DFT results

Al_W–V_Se complex in free-standing monolayer 2H-WSe$_{2}$ by r2SCAN+rVV10 (remark: a lower bound, as the guest's own compounds aren't counted; not checked against measurements) => formation energy at q = 0 under tungsten-rich conditions with face-centered cubic aluminum as the Al source 3.33 eV, formation energy at q = 0 under selenium-rich conditions with face-centered cubic aluminum as the Al source 2.52 eV